Computed values

| Crystal | Case | Method | Remark | Result |
|---|---|---|---|---|
| a-Ge$_{0.3}$Sb$_{0.37}$Se$_{0.33}$ | - | r2SCAN+rVV10 | a learned potential made the glass; this method failed its lab check; its conductivities tend to be low | Allen-Feldman thermal conductivity (600 K) 0.169 W/(m K) |
| a-Ge$_{0.36}$As$_{0.18}$Te$_{0.46}$ | - | r2SCAN+rVV10 | a learned potential made the glass; this method failed its lab check; its conductivities tend to be low | Allen-Feldman thermal conductivity (600 K) 0.153 W/(m K) |
| a-Hf$_{0.85}$Zr$_{0.15}$O$_{2}$ | - | r2SCAN+rVV10 | a learned potential made the glass | Cahill-Pohl minimum thermal conductivity at 300 K 0.95 W/(m K); Cahill-Pohl minimum thermal conductivity at high temperature 1.1 W/(m K); longitudinal speed of sound 5.00 km/s; transverse speed of sound 2.57 km/s |
| a-Mo$_{0.34}$W$_{0.16}$Si$_{0.1}$B$_{0.4}$ | - | r2SCAN | a learned potential made the glass | density 9.81 g/cm³ |
| a-Hf$_{0.45}$Si$_{0.32}$Al$_{0.23}$O$_{1.885}$ | - | r2SCAN+rVV10 | a learned potential made the glass | density 5.701 g/cm³; Young's modulus 108.291 GPa; mean coordination of the cations 5.130; mean bond length 1.922 Å; formation energy -3.327 eV/atom |
| a-Si$_{0.53}$Mg$_{0.31}$Sr$_{0.16}$O$_{1.53}$ | - | r2SCAN+rVV10 | a learned potential made the glass | density 3.02 g/cm³ |
| amorphous Ta31Te69 oxide | - | r2SCAN+rVV10 | a learned potential made the glass; this method failed its lab check; its conductivities tend to be low | Allen-Feldman thermal conductivity (100 K) 0.313 W/(m K); Allen-Feldman thermal conductivity (150 K) 0.409 W/(m K); Allen-Feldman thermal conductivity (200 K) 0.477 W/(m K); Allen-Feldman thermal conductivity (250 K) 0.525 W/(m K); Allen-Feldman thermal conductivity (400 K) 0.605 W/(m K); Allen-Feldman thermal conductivity (500 K) 0.631 W/(m K) |
| amorphous Ga20Si16Ge14S50 | - | r2SCAN+rVV10 | a learned potential made the glass | harmonic heat capacity (500 K) 0.530 J/(g K); harmonic heat capacity (600 K) 0.539 J/(g K) |
| amorphous Si48C22N21B9 at 2.613 g/cm³ | - | r2SCAN | a learned potential made the glass | static dielectric constant 12.433 |
| a-O$_{0.6667}$Si$_{0.3333}$ | As replacing O ($\mathrm{As_{O}}$) | HSE06 | this method failed its lab check; a learned potential made the glass; HSE06 spreads holes too much in silica | standard deviation over sites of the transition level above valence band (+1/0) 0.44 eV; standard deviation over sites of the transition level above valence band (0/-1) 0.10 eV |
| amorphous Zr47Al31Hf11Y11 oxynitride with 45% N | - | r2SCAN+rVV10 | a learned potential made the glass | harmonic heat capacity (100 K) 0.162 J/(g K); harmonic heat capacity (150 K) 0.256 J/(g K); harmonic heat capacity (200 K) 0.333 J/(g K); harmonic heat capacity (250 K) 0.391 J/(g K); harmonic heat capacity (300 K) 0.435 J/(g K); harmonic heat capacity (400 K) 0.492 J/(g K) |
| amorphous In41Sn23Zn22W14 oxide | - | r2SCAN+rVV10 | a learned potential made the glass | mean Born charge (In) 3.39 e; mean Born charge (O) -2.07 e; mean Born charge (Sn) 4.04 e; mean Born charge (W) 5.42 e; mean Born charge (Zn) 2.23 e |